Calculated properties

- GaAl3P2Sb2 (R3m), +3.6% shear strain between [11-20] and [1-100]: GAM lowest optical phonon frequency at Γ (imaginary shown as negative) 49.38 cm⁻¹
- Zr8In (I4/mmm): HSE06 lowest optical phonon frequency at Γ (imaginary shown as negative) 85.55 cm⁻¹
- CrGa2S4 (P-3m1), +1.5% biaxial strain parallel to (0001): rVV10 lowest optical phonon frequency at Γ (imaginary shown as negative) 28.35 cm⁻¹
- SnGe4C (I-4m2), P = 2 GPa: LDA lowest optical phonon frequency at Γ (imaginary shown as negative) 54.43 cm⁻¹
- Sc6NiRu2Ir3 (C2/m), under uniaxial strain of +1% in the [010] direction: CHGNet 0.3.0 (machine-learned potential) lowest optical phonon frequency at Γ (imaginary shown as negative) -30.98 cm⁻¹
- FeRhCu4 (Amm2): GGA-PBEsol lowest optical phonon frequency at Γ (imaginary shown as negative) 112.0 cm⁻¹
- LaOF (P4/nmm): MACE-MPA-0 (machine-learned potential) lowest optical phonon frequency at Γ (imaginary shown as negative) 75.60 cm⁻¹
- ordered Ga0.6Al0.4As0.2P0.8 (Imm2): GGA-PBEsol lowest optical phonon frequency at Γ (imaginary shown as negative) 69.29 cm⁻¹
- MgLaAl2 (P4/mmm): optPBE-vdW lowest optical phonon frequency at Γ (imaginary shown as negative) 83.60 cm⁻¹
- rutile SnO2, -2% biaxial strain parallel to (110): GGA-PBEsol lowest optical phonon frequency at Γ (imaginary shown as negative) 63.68 cm⁻¹, average κ_L at 300 K 35.26 W/mK, phonon thermal conductivity perpendicular to the c-axis at 300 K 29.87 W/mK, c-axis lattice thermal conductivity at 300 K 46.05 W/mK, lattice thermal conductivity (κ_xx + κ_yy + κ_zz)/3 at 300 K with one isotope per element 37.00 W/mK; vs experiment: unstrained SnO2 (P42/mnm): thermal conductivity 30.4 W/(m K) (328 K); unstrained SnO2 (rutile, P42/mnm): thermal conductivity 55 W/(m K) (in the basal plane); unstrained SnO2 (tetragonal, P42/mnm): thermal conductivity 51.4 W/(m K) (single crystal, along c, 298 K, laser flash)
- YPd (Cmcm), under uniaxial strain of +1.2% in the [010] direction: r²SCAN lowest optical phonon frequency at Γ (imaginary shown as negative) 91.17 cm⁻¹
- half-Heusler TiPtGe (F-43m), +2% uniaxial strain along [001]: SOGGA11 lowest optical phonon frequency at Γ (imaginary shown as negative) 190.4 cm⁻¹
- CsNa2H3 (Immm): MACE-MPA-0 (machine-learned potential) lowest optical phonon frequency at Γ (imaginary shown as negative) 73.74 cm⁻¹
- PtAgCu2 (I4/mmm): GGA-PBEsol lowest optical phonon frequency at Γ (imaginary shown as negative) 114.5 cm⁻¹
- TlAlPAs (P-4m2): GGA-PBEsol lowest optical phonon frequency at Γ (imaginary shown as negative) 35.08 cm⁻¹
- Y2BiO2 (I4/mmm), +2.4% biaxial strain parallel to (100): HSE06 lowest optical phonon frequency at Γ (imaginary shown as negative) 49.95 cm⁻¹